AlB2-type ZrB2 (P6/mmm), +0.5% biaxial strain in the (10-10) plane; MACE-MPA-0 (machine-learned potential) (remark: without LO-TO splitting); top optical phonon 718 cm-1
LiThNTe (No. 166); PET-MAD-S 1.6 (machine-learned potential) (remark: without LO-TO splitting); top optical phonon 514 cm-1
Be4Te3O (No. 215); LDA (remark: without LO-TO splitting); top optical phonon 576 cm-1
Li3SbS4 (No. 215); r²SCAN (remark: without LO-TO splitting); top optical phonon 395 cm-1
Cu2ZnGeS3Te (No. 8); HSE (remark: without LO-TO splitting); top optical phonon 369 cm-1
LuScB2O6 (No. 148); HSE (remark: without LO-TO splitting); top optical phonon 1266 cm-1
ordered In0.25Ga0.75P0.75As0.25 (No. 38), uniaxial strain ε = +0.5% along [001]; r²SCAN (remark: without LO-TO splitting); top optical phonon 363 cm-1
Cs2NaInH6 (No. 225); GGA-PBEsol (remark: without LO-TO splitting); top optical phonon 1327 cm-1
BaMg2AgGa (No. 107); GGA-PBEsol (remark: doubtful: it relaxed to a cell whose proportions differ from the given one's by over 8%; without LO-TO splitting); top optical phonon 227 cm-1
ordered LaAl0.5In0.5O3 (No. 148); GGA-PBEsol (remark: without LO-TO splitting); top optical phonon 686 cm-1
Sr2Sc2O5 (C2/m); GGA-PBEsol (remark: without LO-TO splitting); top optical phonon 600 cm-1
ordered Mg0.5Zn0.5PbAs2 (No. 82); GGA-PBEsol (remark: without LO-TO splitting); top optical phonon 298 cm-1
MgSn3S2Se2 (No. 166); PET-OMAD-S (machine-learned potential) (remark: without LO-TO splitting); top optical phonon 254 cm-1
NbZnCu4 (No. 216); HSE (remark: without LO-TO splitting); top optical phonon 356 cm-1
SrGeSb2O8 (No. 12); GGA-PBEsol (remark: without LO-TO splitting); top optical phonon 793 cm-1
RbBrF2 (R-3m), -2.25% biaxial strain in the (0001) plane, other dimensions held; r²SCAN (remark: without LO-TO splitting); top optical phonon 464 cm-1
ordered In0.2Ga0.8N (No. 160); GGA-PBEsol (remark: without LO-TO splitting); top optical phonon 717 cm-1
Na2SrPbI6 (No. 146); GGA-PBEsol (remark: without LO-TO splitting); top optical phonon 141 cm-1
Al2B2N2SbAs (Cm); GGA-PBEsol (remark: without LO-TO splitting); top optical phonon 833 cm-1
Ta5Re (No. 123); r²SCAN (remark: without LO-TO splitting); top optical phonon 190 cm-1
SrLi2GeS2Se2 (No. 5), +1% equibiaxial strain in (001); GGA-PBEsol (remark: without LO-TO splitting); top optical phonon 375 cm-1
CsK2Au3Br6 (No. 12); r²SCAN (remark: without LO-TO splitting); top optical phonon 247 cm-1
ordered In0.25Ga0.5Al0.25As (No. 38); r²SCAN (remark: without LO-TO splitting); top optical phonon 353 cm-1
Sr2HfS4 (Pbam); PET-OMat-S (machine-learned potential) (remark: without LO-TO splitting); top optical phonon 324 cm-1
PbSi4O9 (C2); MACE-MPA-0 (machine-learned potential) (remark: without LO-TO splitting); top optical phonon 1010 cm-1
ZrGaIn2 (No. 139); PET-OMAD-S (machine-learned potential) (remark: without LO-TO splitting); top optical phonon 186 cm-1
CdZnSeTe (P3m1); r²SCAN (remark: without LO-TO splitting); top optical phonon 221 cm-1
VWP2 (P-3m1); PET-OMat-S (machine-learned potential) (remark: without LO-TO splitting); top optical phonon 438 cm-1
LaYNb2O8 (No. 82); SevenNet-0+D3(BJ) (machine-learned potential) (remark: without LO-TO splitting); top optical phonon 773 cm-1
ordered Ba0.5Sr0.5Te (No. 123), P = 1 GPa; GGA-PBEsol (remark: without LO-TO splitting); top optical phonon 127 cm-1
Co2NiSi3P6 (No. 5); SevenNet-0 (machine-learned potential) (remark: doubtful: it relaxed to a cell whose proportions differ from the given one's by over 8%; without LO-TO splitting); top optical phonon 454 cm-1
MgHgZn2S4 (P-4m2); r²SCAN (remark: without LO-TO splitting); top optical phonon 385 cm-1